First-principles data

Q: What does HSE12s give for the (010) surface of Hf4NbC2N3 in Cm (6.8 Å film) (remark: doubtful: it includes the strain energy of another functional's geometry)?
A: The surface energy is 1.7 J m⁻².

Task: estimate the DFT-HSE06 result for Sc$_4$P$_3$N in Pm$\bar{3}$m (remark: doubtful: it includes the strain energy of another functional's geometry).
Answer: mixing enthalpy with respect to Fm$\bar{3}$m ScN and Fm$\bar{3}$m ScP 292.1 meV atom⁻¹

Q: What does SOGGA give for a scandium-on-lanthanum substitution (Sc$_\text{La}$) in LTO La$_2$NiO$_4$ (25% Sc) (remark: doubtful: the moment doesn't fit the electron count, so bands are partly filled on this k-mesh)?
A: The calculated energy gap between occupied and unoccupied states is 0.000 eV.

Task: estimate the HSE12 result for an oxygen-on-fluorine substitution (O$_\text{F}$) in AgTlGeF$_6$ in P312 (16.7% O) (remark: doubtful).
Answer: calculated largest E$_g$ near the Fermi energy 2.729 eV

Q: What does DFT-HSE06 give for La$_3$Al$_2$Ga$_2$ in Immm?
A: The calculated bandgap energy is 0.0 eV.

Q: What does MGGAC give for HfAlC$_2$ (110) in P4/mmm (13.5 Å film)?
A: The work function φ is 4.5 eV.

Task: estimate the DFT-r2SCAN result for Sc3Au2Al2Zn2 in Cm.
Answer: mass per unit volume 7.331 g/cm3, mean nearest-neighbor separation 2.673 angstrom, cell parameter a 9.910 angstrom, lattice parameter b 4.412 angstrom, unit cell dimension c 8.347 angstrom and conventional unit-cell parameter β 117.7 deg

Task: estimate the BEEF-vdW result for VCoGe (100) in Pnma (14.9 Å film).
Answer: calculated bandgap energy 0.0 eV

Q: What does DFT-r2SCAN give for K$_2$MgH$_3$F (010) in Immm (10.1 Å film)?
A: The calculated lowest direct bandgap is 3.111 eV.

Task: estimate the HISS result for neutral tin on the rhodium site (Sn$_\text{Rh}$) (10-fold site) in Rh$_5$Sn$_7$ in I4mm (36-atom cell).
Answer: density of electronic states g(E) within roughly 0.4 eV on either side of the Fermi level 0.262 states/eV per atom

Q: What does BLYP give for a (100) slab of W$_5$Mo$_4$ (about 9 Å thick, with Ru for the outermost W)?
A: The work function φ is 3.4 eV.

Q: What does r2SCAN+rVV10 give for MgSc$_2$Pd$_3$ (101) in P4/mmm (9.3 Å film)?
A: The density of electronic states g(E) within roughly 0.2 eV on either side of the Fermi level is 0.513 states/eV per atom.

Q: What does DFT-r2SCAN give for an antimony-on-bismuth substitution (Sb$_\text{Bi}$) in BaInBi$_4$ in F$\bar{4}$3m (6.25% Sb) (remark: doubtful: the cells may differ in a second way, such as a distortion that only some of them made, so their differences needn't come from the stated change)?
A: The cell parameter a is 9.483 angstrom, the average distance from the dopant site to its 6 nearest neighbors is 3.204 angstrom and the relative change in volume per atom is 0.364 %.

Task: estimate the DFT-r2SCAN result for FeNi$_2$ in I4$_1$/amd.
Answer: density of electronic states g(E) within roughly 0.4 eV on either side of the Fermi level 0.690 states/eV per atom, spin polarization near E$_F$ -59.13 % and largest atomic spin magnetic moment 3.100 Bohr magnetons

Task: estimate the DFT-PBEsol result for Bi$_3$TeSe$_3$ (010) in P2$_1$/m (6.1 Å film).
Answer: work function φ 4.5 eV

Q: What does PET-OMat-S (machine-learned potential) give for a neutral native germanium interstitial (Ge$_\text{i}$) in LaCoGe in P4/nmm (24-atom cell, from the pure elements)?
A: The energy of formation is 1.6 eV.